DFT (r2SCAN) predicts that Nb2Li16ON8 (space group R-3, no. 148) (600 K) has a frequency below which heat is carried (50%) of 92 cm-1 and a frequency below which heat is carried (90%) of 231 cm-1.
r²SCAN+U gives potassium manganese niobium chloride (K2MnNb6Cl18) (space group R-3, no. 148) a vibrational free energy (50 K) of 34 meV/atom, a vibrational free energy (100 K) of 31 meV/atom, a vibrational free energy (200 K) of 13 meV/atom, a vibrational free energy (298 K) of -15 meV/atom, a vibrational free energy (600 K) of -144 meV/atom and a vibrational free energy (1000 K) of -374 meV/atom.
r²SCAN+rVV10 predicts that barium magnesium bismuth antimonide (Ba2MgBiSb) (space group Cmc2_1, no. 36) has a vibrational free energy (50 K) of 17 meV/atom, a vibrational free energy (100 K) of 9 meV/atom, a vibrational free energy (200 K) of -21 meV/atom, a vibrational free energy (298 K) of -64 meV/atom, a vibrational free energy (600 K) of -239 meV/atom and a vibrational free energy (1000 K) of -531 meV/atom.
HSE06 + spin-orbit coupling predicts that p-type carriers in CrGa4 intermetallic (space group Im-3m, no. 229) has a Seebeck coefficient at 600 K (doping 1e+18 per cm³) of 28 μV/K, a Seebeck coefficient at 600 K (doping 1e+19 per cm³) of 30 μV/K, a Seebeck coefficient at 600 K (doping 1e+20 per cm³) of 41 μV/K and a Seebeck coefficient at 600 K (doping 1e+21 per cm³) of 62 μV/K.